First-principles data

Calculations on LiCu4PSb2 in P4/mmm, no. 123 with PET-MAD-S 1.6 (machine-learned potential) (remark: without LO-TO splitting) yield a highest zone-center phonon frequency of 435 cm-1.

With rev-vdW-DF2, we obtain for CdGeSb2Te5 in P3m1 (-2.25% biaxial strain in the (0001) plane, other dimensions held) an energy relative to the unstrained cell of 10.24 meV/atom and a mean in-plane stress, positive in tension of -2.362 GPa.

With PBE+U, we obtain for KLiFeO2 in Cccm, no. 66 a formation energy of -1.64 eV/atom.

With PBE, we obtain for NbSiC2 in P-3m1, no. 164 a density of states within about 0.2 eV of the Fermi level of 0.193 states/eV per atom.